Computed values

Crystal	Symmetry	Functional	Remark	Mean electron mass [electron masses]
Li2SrPbP2	P-3m1	DFT (PBEsol)	doubtful: the gap is so narrow that the bands may be inverted	0.19
Al2Ga3BP6	Pmm2	r2SCAN meta-GGA	-	0.37
Al2SrTe4	Cccm, No. 66	DFT-LDA	-	0.29
ZnGeN2 (zinc germanium nitride)	R-3m, No. 166	GLLB-SC	-	0.35
AgCsTe	P6_3/mmc, No. 194	LDA+SOC	doubtful: the gap is so narrow that the bands may be inverted	0.05
BiLaRb2S4	P2/m, No. 10	SG4	-	0.41
AgCaLaSe3	P2_1/m, No. 11	TASK	-	0.54
Ca2CdS3	Immm, No. 71	vdW-DF3-opt2	-	0.45
RbSrH2F	P4/mmm	DFT-LDA	-	0.44
Cl4Fr5H	I4/m, No. 87	DFT (PBEsol)	-	0.64
MgS4SeZn4	R3m, No. 160	r2SCAN meta-GGA	-	0.20
Na2P2PdPtS8	Fmmm, No. 69	DFT (PBEsol)	-	0.52
Ba2Er2O5	C2/m, No. 12	HSE06 hybrid DFT	-	0.67
ordered Al0.5Ga0.5Se	Cm, No. 8	HSE06+D3(BJ)	doubtful	0.57
InN4ScY2	Cmmm, No. 65	HSE06 hybrid DFT	-	0.32
Sn2Cd2ZnTe5	R3m	r2SCAN meta-GGA	-	0.68
ClKLi2Se	I4mm, No. 107	LAK	-	0.47
BeSeTe3Zn3	Amm2, No. 38	mBEEF	-	0.15
MgZnGe2P4	I-4	r2SCAN meta-GGA	-	0.23
AgCuP2Sr2	P-6m2, No. 187	r²SCAN-L	doubtful: the gap is so narrow that the bands may be inverted	0.76
BiMg4P2Rb	R-3m, No. 166	r²SCAN+SOC	-	0.15
Hg4Zn2SeTe5	Cm	HISS	-	0.06
CO8Si3	C2, No. 5	r2SCAN meta-GGA	-	0.59
Cd3HgS2Se2	R3m, No. 160	r²SCAN+rVV10+SOC	-	0.07